Calculated properties

compound & space group & functional & net magnetic moment μ [μB per atom] \\
\hline
tetragonal TaVCo2Sb2 (tantalum vanadium cobalt antimonide) & #115 & optB86b-vdW+SOC & 0.33 \\